* orthorhombic CdCu2SiTe2Se2 (Fmm2): r2SCAN+rVV10 theoretical density 5.71 g/cc, energy relative to the most stable decomposition products 32 meV per atom, E_coh 3.41 eV atom⁻¹
* orthorhombic Hf23CuN12 (Pmm2), ISPIN = 1: r²SCAN theoretical density 13.12 g/cc, E_coh 7.02 eV atom⁻¹, total density of states (TDOS) at EF 0.378 per eV per atom
* tetragonal Co2NpGe2 (I4/mmm): r²SCAN theoretical density 10.22 g/cc, energy relative to the most stable decomposition products -45 meV per atom, E_coh 4.76 eV atom⁻¹, total density of states (TDOS) at EF 0.51 per eV per atom
* monoclinic InCs6As3 (P2_1/m): r²SCAN theoretical density 4.64 g/cc, energy relative to the most stable decomposition products -42 meV per atom, E_coh 2.08 eV atom⁻¹
* monoclinic Ho2PbTe4 (P2/m): r²SCAN theoretical density 6.97 g/cc, energy relative to the most stable decomposition products 30 meV per atom
* Be8Sn7GeAs16 (I-4): HSE theoretical density 5.17 g/cc, energy relative to the most stable decomposition products 5 meV per atom
* tetragonal Zn5SeS4 (I-4m2): r²SCAN theoretical density 4.40 g/cc, energy relative to the most stable decomposition products 6 meV per atom, E_coh 3.12 eV atom⁻¹
* Pt6CdZn3 (P21/m): r²SCAN theoretical density 16.42 g/cc, energy relative to the most stable decomposition products 8 meV per atom, E_coh 4.43 eV atom⁻¹, total density of states (TDOS) at EF 0.39 per eV per atom